formula & space group & theory & remark & result \\
\hline
Be2Sn2As3P & C2 & r2SCAN meta-GGA & - & C44 61.0 GPa; C55 44.3 GPa; C66 60.2 GPa; C15 -11.4 GPa; C25 -1.2 GPa; C35 11.3 GPa \\
orthorhombic Sc3CoAu & Fmmm & r2SCAN meta-GGA & - & number of 3d electrons per scandium atom in filled states 1.9; centre of gravity of the occupied Sc 3d states with respect to the Fermi energy -1.68 eV; number of 3d electrons per cobalt atom in filled states 8.0; centre of gravity of the occupied Co 3d states with respect to the Fermi energy -1.87 eV; number of 5d electrons per gold atom in filled states 9.6; centre of gravity of the occupied Au 5d states with respect to the Fermi energy -5.20 eV \\
cubic VCoRhZn & F-43m & r2SCAN meta-GGA & - & ħω_p 1.99 eV; square root of the mean-square Fermi velocity 2.17 ×10⁵ m/s; ρ0λ product 28.6 ×10⁻¹⁶ Ω m² \\
tetragonal Sc3NiAl2 & P4/mmm & r2SCAN meta-GGA & - & heat of formation -0.47 eV atom⁻¹ \\
monoclinic Ag2TeSe2 & C2/m & r²SCAN+rVV10 & - & volume-specific absorption cross-section σ_abs/V of a small sphere in H₂O (400–700 nm) 8.7 μm²/μm³; volume-specific absorption cross-section σ_abs/V of a small sphere in H₂O (700–1350 nm) 3.4 μm²/μm³ \\
tetragonal Sr2Bi2Ti2OF2 & I4/mmm & r2SCAN meta-GGA & metallic, and in good metals electrons carry most of the heat & B/G 1.71; speed of sound (longitudinal) 4.24 km/s; shear-wave speed cs 2.43 km/s; average speed of sound 2.70 km/s; Debye characteristic temperature 294 K; amorphous limit of the lattice thermal conductivity 0.68 W/m·K \\
NaSn3SbTe5 & R3m & r²SCAN+rVV10 & - & avg. Bader vol. (Na) 10.3 Å³; avg. Bader vol. (Sn) 26.1 Å³; avg. Bader vol. (Sb) 25.8 Å³; avg. Bader vol. (Te) 40.7 Å³ \\
tetragonal ordered Zr3In0.5Ga0.5 & P4/mmm & r2SCAN meta-GGA & - & dNN(Zr–Ga) 3.07 Å; closest Zr–Zr contact distance 3.07 Å; dNN(Zr–In) 3.12 Å \\
monoclinic Ca5Ag12Zn2 & C2/m & r2SCAN meta-GGA & - & Ca-3d N(EF) per eV per Ca atom 0.44; Ag-4d N(EF) per eV per Ag atom 0.034; Zn-3d N(EF) per eV per Zn atom 0.005 \\
BiAlCl6 & P21/c & r²SCAN+rVV10 & - & dE_g/dP -106 meV/GPa; calculated change in band gap per unit volumetric strain 0.97 eV; calculated change in the smallest direct energy gap per unit volumetric strain 0.95 eV; bulk modulus B 9.2 GPa \\
HfTaIr2 & P4/mmm & r2SCAN meta-GGA & - & Hf-5d N(EF) per eV per Hf atom 0.61; Ta-5d N(EF) per eV per Ta atom 1.05; Ir-5d N(EF) per eV per Ir atom 0.38 \\
orthorhombic Na2CuAlP2 & Ibam & r2SCAN meta-GGA & - & energy separation between the two highest valence bands 0.31 eV \\